First-principles data

SevenNet-0 (machine-learned potential) predicts that YScP2O8 (I-4m2) has a Debye characteristic temperature from elastic data of 582.0 K. PET-MAD-S 1.6+D3(BJ) (machine-learned potential) predicts that AlGa2As3 (No. 36) has a Debye characteristic temperature from elastic data of 338.9 K. PET-OMAD-S (machine-learned potential) predicts that SnSi4CGe4 (No. 44) has a Debye characteristic temperature from elastic data of 390.2 K. rev-vdW-DF2 gives LiCuIn2F8 (No. 12) (remark: doubtful) a Debye characteristic temperature from elastic data of 259.4 K. MACE-MPA-0 (machine-learned potential) gives CaCdC2O6 (No. 14) a Debye characteristic temperature from elastic data of 398.6 K. SevenNet-0 (machine-learned potential) gives Lu2GaAlO6 (C2/m) a Debye characteristic temperature from elastic data of 476.0 K. WC predicts that Pb4SeS3 (No. 221) has a Debye characteristic temperature from elastic data of 227.5 K. r2SCAN predicts that GaAl2N3 (No. 36) has a Debye characteristic temperature from elastic data of 812.7 K. rigid-ion Morse (force field) predicts that Sn2SiGeO8 (Immm) has a Debye characteristic temperature from elastic data of 663.1 K. PBEsol predicts that Al4PAs3 (No. 121) has a Debye characteristic temperature from elastic data of 409.1 K. PBE predicts that Hf4C3N (No. 221) has a Debye characteristic temperature from elastic data of 549.0 K. PBE predicts that Pb2SnS2Se (No. 8) has a Debye characteristic temperature from elastic data of 199.3 K.